First-principles data

With DFT-r2SCAN, we obtain for InRhCa (Pnma) a states at the Fermi level of 0.51 per eV per atom.

Calculations on Tl2KRbI8 (I-4) with r2SCAN+rVV10 yield a volume of 44.9 Å³/atom.

With DFT-HSE06, we obtain for ZrCr2Sr3O9 (C2) a theoretical least direct gap of 2.44 eV.

Calculations on Mg5Te4S (P3m1) with r2SCAN+rVV10 yield an energy above hull of 50 meV/atom, a cohesive energy of 3.33 eV/atom, a density of 3.55 g/cm³ and a formation energy with spin-orbit coupling of -1.106 eV/atom.

With DFT-r2SCAN, we obtain for PdMn5S8 (F-43m) a colour CIELAB (L*) of 64, a colour CIELAB (a*) of 4, a colour CIELAB (b*) of -7 and a colour CIELAB (C*) of 8.

Calculations on Mn2CrGeN (P-4m2) with DFT-r2SCAN yield a plasma frequency of 3.55 eV, a rms Fermi velocity of 4.43 ×10⁵ m/s, a resistivity times mean free path of 17.6 ×10⁻¹⁶ Ω m², a lowest plasma frequency of 2.07 eV, a highest plasma frequency of 4.09 eV and a resistivity times mean free path along best axis of 13.5 ×10⁻¹⁶ Ω m².

With r2SCAN+rVV10, we obtain for SnSi2Se6 (C2/c) an energy above hull of 62 meV/atom, a cohesive energy of 3.68 eV/atom, a density of 4.41 g/cm³ and a formation energy with spin-orbit coupling of -0.420 eV/atom.

Calculations on Ac2MgVO6 (R-3) with r2SCAN+U yield an electrons per atom (filled shells, Ac 6d) of 1.1, a band centre from the valence band top (filled shells, Ac 6d) of -3.97 eV, an electrons per atom (filled shells, Ac 5f) of 0.4, a band centre from the valence band top (filled shells, Ac 5f) of -3.49 eV, an electrons per atom (filled shells, V 3d) of 2.9 and a band centre from the valence band top (filled shells, V 3d) of -3.66 eV.

With DFT-r2SCAN, we obtain for Sr3TiGe2O9 (P-3m1) an electrons per atom (filled shells, Ti 3d) of 2.0, a band centre from the valence band top (filled shells, Ti 3d) of -3.50 eV, an electrons per atom (filled shells, Ge 4s) of 0.6, a band centre from the valence band top (filled shells, Ge 4s) of -8.05 eV, an electrons per atom (filled shells, Ge 4p) of 0.9 and a band centre from the valence band top (filled shells, Ge 4p) of -4.95 eV.

Calculations on GaMg2La3 (Cmmm) with DFT-r2SCAN yield a states at the Fermi level of 0.99 per eV per atom.

With DFT-r2SCAN, we obtain for Nb2Co3Ga2 (R3m) a shear modulus of 95.6 GPa, a Young's modulus of 245 GPa, a Poisson ratio of 0.28, a density of 8.53 g/cm³, a hydrostatic bulk modulus of 187 GPa and a universal anisotropy index of 0.06.

Calculations on CsH2ICl8 (P-1) with r2SCAN+rVV10 shifted to the HSE06 gap yield an onset of direct absorption at 1 per μm of 3.05 eV, a theoretical onset above band gap of 0.00 eV, an onset of direct absorption at 10 per μm of 3.13 eV, a direct absorption at 589 nm of 0.00 per μm and an efficiency of an ideal solar cell 0.5 μm thick by direct absorption of 4.0 %.

With DFT-r2SCAN, we obtain for In4La5Ge (P4/mmm) a volume of 29.9 Å³/atom.

With r2SCAN+rVV10, we obtain for CsAlP2SeS6 (C2) an energy above hull of 0.0 meV/atom, a cohesive energy of 3.73 eV/atom and a density of 2.89 g/cm³.

Calculations on C8H8Cl2CoN4 (I4122) with r2SCAN+rVV10 shifted to the HSE06 gap yield a refractive index at 589 nm (across c) of 1.76 and a refractive index at 589 nm (along c) of 1.78.

Calculations on C10H11ClO3 (Cc) with r2SCAN+rVV10 yield a field gradient Vzz (Cl) of 35.3 ×10²¹ V/m², a field gradient's asymmetry (Cl) of 0.02, a quadrupole coupling size (Cl) of 69.8 MHz and a highest NQR line (Cl) of 34.9 MHz.